formula & space group & system & method & remark & result & lab value \\
\hline
HgSnS$_{2}$ & No. 160 & - & rev-vdW-DF2 & - & bulk modulus 34 GPa & - \\
rock-salt AlSb & Fm-3m & - & PET-OMat-S (machine-learned potential) & - & energy of formation 0.08 eV per atom & AlSb (F-43m): formation enthalpy = -50.2 kJ/mol \\
Pb$_{5}$Mg$_{3}$Se$_{2}$Te$_{6}$ & No. 8 & - & LDA & - & hole mass (harmonic mean over directions) 0.588 m_e & - \\
SnCd$_{2}$GeO$_{6}$ & No. 146 & - & HSE06@PBE & - & calculated band gap 2.08 eV & - \\
Mo$_{2}$NbCoO$_{10}$ & No. 99 & - & PET-OMat-S (machine-learned potential) & without LO-TO splitting & top optical phonon 930 cm⁻¹ & - \\
SnPtAlLi & No. 216 & - & MACE-MPA-0 (machine-learned potential) & - & lowest optical phonon at the zone centre (negative if imaginary) 90.79 cm⁻¹ & - \\
Sn$_{3}$CuAu$_{2}$ & No. 12 & (100) biaxial strain, ε = -1.2% & r2SCAN & - & volume 21.2 Å³ per atom & - \\
alpha-Ti & P63/mmc & -2.4% biaxial strain in the (10-10) plane & MEAM (force field) & - & energy relative to the unstrained cell 12.16 meV/atom; mean in-plane stress, positive in tension -4.730 GPa & - \\